Calculated properties

r2SCAN+U gives MnIn11W12O48 [No. 65] a shear modulus of 88 GPa and a Young's modulus of 231 GPa.
r2SCAN+rVV10 gives Pt3In2P2 [No. 166] a shear modulus of 46 GPa and a Young's modulus of 123 GPa.
r2SCAN+rVV10 gives BiAl3Te6 [No. 162] a shear modulus of 16 GPa and a Young's modulus of 40 GPa.
r2SCAN+U gives NiAlO(AsO4) [No. 15] a shear modulus of 85 GPa and a Young's modulus of 212 GPa.
r2SCAN+rVV10 predicts that GaAl3Sb2As2 [No. 115] has a shear modulus of 38 GPa and a Young's modulus of 96 GPa.
DFT (r2SCAN) gives Li7AlNb2O10 [No. 2] a shear modulus of 77 GPa and a Young's modulus of 190 GPa.
r2SCAN+rVV10 predicts that Ga2AlSe3 [No. 162] has a shear modulus of 18 GPa and a Young's modulus of 46 GPa.
r2SCAN+rVV10 predicts that BaSrBi6 [Fm-3m] has a shear modulus of 16 GPa and a Young's modulus of 44 GPa.
DFT (r2SCAN) predicts that YAlSb [P4/nmm] has a shear modulus of 25 GPa and a Young's modulus of 65 GPa.
DFT (r2SCAN) predicts that BiRhWO6 [No. 143] has a shear modulus of 45 GPa and a Young's modulus of 117 GPa.
DFT (r2SCAN) predicts that Sc4Hf3Zr2C6N2HF [No. 160] has a shear modulus of 120 GPa and a Young's modulus of 285 GPa.
DFT (r2SCAN) predicts that WMnIr6 [No. 187] has a shear modulus of 178 GPa and a Young's modulus of 453 GPa.
r2SCAN+rVV10 gives Ba4As2Te [No. 122] a shear modulus of 20 GPa and a Young's modulus of 50 GPa.
r2SCAN+U+rVV10 predicts that MgNiO3 [No. 163] has a shear modulus of 99 GPa and a Young's modulus of 253 GPa.
DFT (r2SCAN) predicts that KGdRu3Si2As [P4/nmm] has a shear modulus of 21 GPa and a Young's modulus of 53 GPa.
DFT (r2SCAN) gives Ta4N5 [No. 87] a shear modulus of 183 GPa and a Young's modulus of 460 GPa.
r2SCAN+rVV10 predicts that Ag3VS4 [Pmn21] has a shear modulus of 8 GPa and a Young's modulus of 24 GPa.
DFT (r2SCAN) predicts that scandium monoarsenide [No. 194] has a shear modulus of 61 GPa and a Young's modulus of 150 GPa.
DFT (r2SCAN) gives Sc3ZnC [No. 221] a shear modulus of 74 GPa and a Young's modulus of 178 GPa.
DFT (r2SCAN) gives SrAl4O6 [No. 163] a shear modulus of 94 GPa and a Young's modulus of 231 GPa.
r2SCAN+rVV10 gives Ac2SbTe [No. 123] a shear modulus of 29 GPa and a Young's modulus of 75 GPa.
DFT (r2SCAN) gives YBi3O6 [Ia-3] a shear modulus of 15 GPa and a Young's modulus of 45 GPa.
DFT-PBEsol gives LaWSbO6 [No. 14] a shear modulus of 33 GPa and a Young's modulus of 84 GPa.
DFT (r2SCAN) predicts that enargite (Cu3AsS4) has a shear modulus of 37 GPa and a Young's modulus of 96 GPa. When Cu3AsS4 (phase not stated) is measured, the shear modulus is 47.5 GPa (298 K, ultrasound) and the Young's modulus is 132 GPa (298 K).
DFT (r2SCAN) predicts that Rb3Cr7O12 [C2/m] has a shear modulus of 71 GPa and a Young's modulus of 178 GPa.
DFT (r2SCAN) gives Ni3Zn2B [No. 213] a shear modulus of 62 GPa and a Young's modulus of 169 GPa.
DFT (r2SCAN) predicts that LiCu2PS4 [Pmn21] has a shear modulus of 15 GPa and a Young's modulus of 37 GPa.
DFT (r2SCAN) predicts that HfZrSi [No. 127] has a shear modulus of 101 GPa and a Young's modulus of 245 GPa.
DFT (r2SCAN) predicts that Sc4Ta2C5 [No. 1] has a shear modulus of 135 GPa and a Young's modulus of 318 GPa.
DFT (r2SCAN) gives Ge3Ir2Te3 [R-3] a shear modulus of 70 GPa and a Young's modulus of 172 GPa.
DFT (r2SCAN) predicts that Pd3PtB2 [P21] has a shear modulus of 47 GPa and a Young's modulus of 132 GPa.
DFT-PBEsol gives Ba4Zr4Al14Te [P2/m] a shear modulus of 27 GPa and a Young's modulus of 63 GPa.